Computed values

Formula & Space group & Case & Theory & Result \\
\hline
HfSe3 & P21/m & Na substituting for Hf, 12.5% Na & r²SCAN+D3(BJ) & lattice parameter a 5.417 angstrom; unit-cell parameter b 3.709 angstrom; c 9.689 angstrom; mean distance between the dopant and its 8 nearest neighbours 3.000 angstrom; change in cell volume per atom 2.432 % \\
AgCu4Al3 & #51 & Pb_Ag center, 1/4 substitution & r²SCAN & lattice parameter a 8.523 angstrom; unit-cell parameter b 5.667 angstrom; c 4.527 angstrom; mean distance between the dopant and its 12 nearest neighbours 2.820 angstrom; change in cell volume per atom 2.784 % \\